Computed values

crystal, case, functional, remark, result
Pca2_1 Hf₀.₅Zr₀.₅O₂ (011) slab in vacuum (8 cation layers), "polar axis c, Hf and Zr in alternate planes, with 1 HF taken up on each face per 37 Å² cell", r2SCAN+rVV10, not checked against measurements; it may have no barrier to the lower form; only metastable, effective coordination number in cation layer 7 (counted from the polarization's positive face) 6.3; effective coordination number in cation layer 8 (counted from the polarization's positive face) 5.7
Pca2_1 ZrO₂ (011) slab in vacuum (12 cation layers), "polar axis c, bare, faces named by its polarization as cut", r2SCAN+rVV10, "not checked against measurements; the film left that phase as it relaxed, and what it became depends on the search", effective coordination number in cation layer 7 (counted from the polarization's positive face) 6.3; effective coordination number in cation layer 8 (counted from the polarization's positive face) 6.2; effective coordination number in cation layer 9 (counted from the polarization's positive face) 6.4; effective coordination number in cation layer 10 (counted from the polarization's positive face) 6.2; effective coordination number in cation layer 11 (counted from the polarization's positive face) 6.5; effective coordination number in cation layer 12 (counted from the polarization's positive face) 5.6